DFT results

Crystal; Space group; Case; Theory; Remark; Result
β-Si3N4(0001) with 6.0 NH2 and 6.0 NH per nm²; -; band of the symmetric N-C stretch of CH3 bonded to N (one mode per cell) at the reacting site after the step N-Hf(NH2)(NMe2)2* + NH3 → N-Hf(NH2)2(NMe2)* + HNMe2 (earlier: Hf(NMe2)4 binds at N-H and loses NMe2 as HNMe2, then NH3 replaces the grafted group's NMe2 with NH2, releasing HNMe2), 1.5 nm² cell; r2SCAN+rVV10; "such values missed their lab check in r2SCAN+rVV10; the product may have lower forms"; "ω_harm 972 cm⁻¹; harmonic freq. (deuterated, H → D) 836 cm⁻¹"
clean (110) surface of molybdenum; -; "band of the C-H stretch of CH3 bonded to Al and Mo (the lower in wavenumber of 2 such; one mode per cell) at the reacting site after the step AlMe3 → AlMe2* + Me*, 1.1 nm² cell"; r2SCAN+rVV10; "such values missed their lab check in r2SCAN+rVV10; the product may have lower forms"; "ω_harm 2717 cm⁻¹; anharmonicity-corrected wavenumber (Morse model) 2586 cm⁻¹; harmonic freq. (deuterated, H → D) 1981 cm⁻¹"
hafnia; No. 29; (Si_Hf–Si_Hf) defect complex, charge -2, C1 symmetry, local vibrational mode: the 3rd highest of 7; RPBE at r2SCAN's lattice; its lab check passed, but had no case like this; harmonic vibrational wavenumber 867 cm⁻¹
(101)-oriented alpha-cristobalite SiO2 with 4.9 Q3 Si-OH surface sites per nm²; -; band of the antisymmetric C-H stretch of CH3 bonded to Si (6 modes per cell) at the reacting site before the step O-SiMe3* + BCl3 → O-BCl2* + SiMe3Cl (earlier: SiMe3(NMe2) binds at O-H and loses NMe2 as HNMe2), 1.6 nm² cell; r2SCAN+rVV10; such values missed their lab check in r2SCAN+rVV10; "intensity-weighted mean harmonic frequency 3094 cm⁻¹; anharmonicity-corrected wavenumber (Morse model) 2968 cm⁻¹; harmonic freq. (deuterated, H → D) 2288 cm⁻¹"
chlorinated α-Al2O3(0001), with 5.1 terminal Cl and 5.1 bridging OH per nm²; -; band of the antisymmetric Al-O stretch of OH bonded to three Al (7 modes per cell), 1.4 nm² cell; rev-vdW-DF2; such values missed their lab check in r2SCAN+rVV10; intensity-weighted mean harmonic frequency 633 cm⁻¹
H-terminated Si(100)-(2×1) (one H per dimer atom); -; band of the bend of SiH bonded to three Si (6 modes per cell) at the reacting site before the step Si-H* + Hf(NEt2)4 → Si-Hf(NEt2)3* + HNEt2, 1.2 nm² cell; r2SCAN+rVV10; -; "intensity-weighted mean harmonic frequency 622 cm⁻¹; harmonic freq. (deuterated, H → D) 460 cm⁻¹"
bare InP(110); -; "band of the antisymmetric C-H stretch of CH3 bonded to N (the higher in wavenumber of 2 such; 2 modes per cell) at the reacting site after the step SiMe3(NMe2) → SiMe3* + NMe2*, 1.5 nm² cell"; rev-vdW-DF2; the product may have lower forms; intensity-weighted mean harmonic frequency 2960 cm⁻¹
2H-aluminum nitride; -; (B_Al–V_N) defect complex, charge -1, C1 symmetry, local vibrational mode: the only one, mostly of atoms other than the defect's B, in a phonon gap; r2SCAN; its lab check passed, but had no case like this; "harmonic vibrational wavenumber 596 cm⁻¹; mode wavenumber in the harmonic approximation (defect B as B-10 rather than B-11) 599 cm⁻¹"
wurtzite gallium nitride; No. 186; (Be_Ga–P_N) defect complex, charge +1, C1 symmetry, local vibrational mode: the 2nd highest of 8; HSE06 at r2SCAN's lattice; -; harmonic vibrational wavenumber 807 cm⁻¹
TiN(111) with 1 ML O in the next-layer N positions and H on one third of the O; -; "band of the Mo-O stretch of O bonded to Mo and three Ti (mixed with the symmetric Ti-O stretch of O bonded to Mo and three Ti; one mode per cell) at the reacting site after the step O-H* + MoO2Cl2 → O-MoO2Cl* + HCl, 0.9 nm² cell"; PBEsol; "such values missed their lab check in r2SCAN+rVV10; an idealized termination; the product may have lower forms"; ω_harm 613 cm⁻¹
hexagonal La2O3; P-3m1; Si on La's site next to Sr on La's site, charge 0, C1 but nearly Cs symmetry, local vibrational mode: the 3rd highest of 4, mainly a stretch of O-Si; PBEsol at r2SCAN's lattice; its lab check passed, but had no case like this; harmonic vibrational wavenumber 783 cm⁻¹
Ru(0001), with a quarter layer of O in hcp hollows (2×2); -; "band of the C-C stretch of CH bonded to two C and Ru (mixed with the bend of CH bonded to two C and Ru; skeletal bend at Ru bonded to two C and 9 Ru; the 4th highest in wavenumber of 4 such; one mode per cell) at the reacting site after the step RuCp2 → Ru(C5H5)* + C5H5*, 1.0 nm² cell"; r2SCAN+rVV10; "such values missed their lab check in r2SCAN+rVV10; the product may have lower forms"; "ω_harm 1014 cm⁻¹; harmonic freq. (deuterated, H → D) 978 cm⁻¹"